r2SCAN+D3(BJ) run on CSe in Pnma, orthorhombic, under an applied pressure of 0.5 GPa finished: median optical excitation energy = 4.604 eV
GGA-PBEsol run on lithium bismuth niobium oxide LiBi2NbO6 in R3, rhombohedral, R3 chemical order, 50% hetero-pairs finished: median optical excitation energy = 5.524 eV, ΔE relative to the R3 ordered structure (71% unlike pairs) = 16.65 meV/atom
r²SCAN run on potassium barium mercury antimonide KBaHgSb in P4/nmm, tetragonal finished: median optical excitation energy = 2.170 eV, relative energy E_rel (reference: F-43m ordering) = 16.16 meV/atom
r²SCAN run on strontium palladium hydride SrPdH6 in R-3m, rhombohedral, at the lattice parameters of SrNiH6 finished: median optical excitation energy = 5.008 eV
r2SCAN+D3(BJ) run on Xe (xenon) in Im-3m, cubic, under an applied pressure of 0.5 GPa finished: median optical excitation energy = 10.60 eV
r²SCAN run on gamma-Ge3N4 in Fd-3m finished: median optical excitation energy = 8.386 eV
HSE run on monoclinic copper germanium sulfide finished: median optical excitation energy = 4.744 eV
evGW@r2SCAN run on rubidium rhenium chloride Rb2ReCl6 in Fm-3m, cubic finished: median optical excitation energy = 12.89 eV